DFT results

We ran r2SCAN+rVV10 on C3H6BiN9O (P21/c) and found that its electron mass within layers is 1.9 m_e, its electron density of states mass is 5.0 m_e, its effective density of conduction states at 300 K is 2.8e+20 per cm³, its distance to the next conduction band is 0.00 eV, its hole mass is 4.1 m_e and its hole mass within layers is 2.8 m_e.
When PuBr4 (C2/m) is calculated with r2SCAN+rVV10, the electron mass within layers is 18 m_e, the electron density of states mass is 10 m_e, the effective density of conduction states at 300 K is 7.9e+20 per cm³, the distance to the next conduction band of its spin is 0.00 eV, the distance to the conduction bottom of the other spin is 1.27 eV and the hole mass is 1.4 m_e.
We ran r2SCAN+rVV10 on Zr2TiSe6 (C2/m) and found that its electron mass within layers is 0.52 m_e, its electron density of states mass is 1.6 m_e, its effective density of conduction states at 300 K is 5.1e+19 per cm³, its distance to the next conduction band is 0.16 eV, its hole mass is 0.36 m_e and its hole mass within layers is 0.33 m_e.
We ran r2SCAN meta-GGA on V2O5 (C2/m) and found that its electron mass within layers is 2.0 m_e, its electron density of states mass is 3.4 m_e, its effective density of conduction states at 300 K is 1.6e+20 per cm³, its distance to the next conduction band is 1.38 eV, its hole mass is 2.8 m_e and its hole mass within layers is 10 m_e.
When BiN2F3 (P21/m) is calculated with r2SCAN+rVV10, the electron mass within layers is 1.9 m_e, the electron density of states mass is 3.2 m_e, the effective density of conduction states at 300 K is 1.4e+20 per cm³, the distance to the next conduction band is 0.26 eV, the hole mass is 3.3 m_e and the hole mass within layers is 2.2 m_e.
We ran r2SCAN+rVV10 on DyPaS4 (P2/m) and found that its electron mass within layers is 3.5 m_e, its electron density of states mass is 6.5 m_e, its effective density of conduction states at 300 K is 4.1e+20 per cm³, its distance to the next conduction band is 0.01 eV, its hole mass is 1.0 m_e and its hole mass within layers is 0.87 m_e.
When GeIr2Se5 (P2/m) is calculated with r2SCAN+rVV10, the electron mass within layers is 0.70 m_e, the electron density of states mass is 1.3 m_e, the effective density of conduction states at 300 K is 3.9e+19 per cm³, the distance to the next conduction band is 0.37 eV, the hole mass is 1.6 m_e and the hole mass within layers is 1.3 m_e.
We ran r2SCAN+rVV10 on CdS2O3·2H2O (P21/c) and found that its electron mass within layers is 0.44 m_e, its electron density of states mass is 0.47 m_e, its effective density of conduction states at 300 K is 8e+18 per cm³, its distance to the next conduction band is 0.49 eV, its hole mass is 7.6 m_e and its hole mass within layers is 5.6 m_e.
When C6H4N4O3Zn (P21/c) is calculated with r2SCAN+rVV10, the electron mass within layers is 16 m_e, the electron density of states mass is 9.8 m_e, the effective density of conduction states at 300 K is 7.7e+20 per cm³, the distance to the next conduction band is 0.00 eV, the hole mass is 12 m_e and the hole mass within layers is 14 m_e.
When C4H5GdN2O7S (P21/c) is calculated with r2SCAN+rVV10, the electron mass within layers is 41 m_e, the electron density of states mass is 16 m_e, the effective density of conduction states at 300 K is 1.6e+21 per cm³, the distance to the next conduction band of its spin is 0.00 eV, the distance to the conduction bottom of the other spin is 0.09 eV and the hole mass is 2.6 m_e.
We ran r2SCAN+U+rVV10 on Mn3Ga2Cl8 (C2/m) and found that its electron mass within layers is 6.5 m_e, its electron density of states mass is 5.2 m_e, its effective density of conduction states at 300 K is 3e+20 per cm³, its distance to the next conduction band of its spin is 0.01 eV, its hole mass is 2.9 m_e and its hole mass within layers is 3.4 m_e.
When AgAlP2Se6 (C2) is calculated with r2SCAN+rVV10, the electron mass within layers is 0.21 m_e, the electron density of states mass is 0.29 m_e, the effective density of conduction states at 300 K is 3.9e+18 per cm³, the distance to the next conduction band is 0.70 eV, the hole mass is 0.67 m_e and the hole mass within layers is 0.59 m_e.
We ran r2SCAN+rVV10 on ScSbSe3 (P21/m) and found that its electron mass within layers is 0.54 m_e, its electron density of states mass is 1.7 m_e, its effective density of conduction states at 300 K is 5.6e+19 per cm³, its distance to the next conduction band is 0.40 eV, its hole mass is 0.56 m_e and its hole mass within layers is 0.58 m_e.
When AgHgI2 (P-1) is calculated with r2SCAN+rVV10, the electron mass within layers is 0.90 m_e, the electron density of states mass is 1.5 m_e, the effective density of conduction states at 300 K is 4.4e+19 per cm³, the distance to the next conduction band is 1.44 eV, the hole mass is 1.1 m_e and the hole mass within layers is 0.96 m_e.
When AgSnBr3 (P21/m) is calculated with r2SCAN+rVV10, the electron mass within layers is 0.43 m_e, the electron density of states mass is 0.93 m_e, the effective density of conduction states at 300 K is 2.3e+19 per cm³, the distance to the next conduction band is 0.02 eV, the hole mass is 2.0 m_e and the hole mass within layers is 1.6 m_e.
When MoO3 (Pc) is calculated with r2SCAN+rVV10, the electron mass within layers is 0.72 m_e, the electron density of states mass is 2.1 m_e, the effective density of conduction states at 300 K is 7.7e+19 per cm³, the distance to the next conduction band is 0.63 eV, the hole mass is 2.4 m_e and the hole mass within layers is 1.6 m_e.